PBE predicts that cubic perovskite cesium magnesium fluoride (under biaxial strain of +2.4% in the (001) plane) has a volume of 16.0 Å³ per atom. PBEsol predicts that HfZr2NbO8 (hafnium zirconium niobium oxide) (space group R-3m) has a volume of 10.6 Å³ per atom. PBE gives SnPbGe2 (space group R3m) a volume of 31.7 Å³ per atom. PBE gives Ca6SiGeO2 (space group Imm2) a volume of 21.2 Å³ per atom.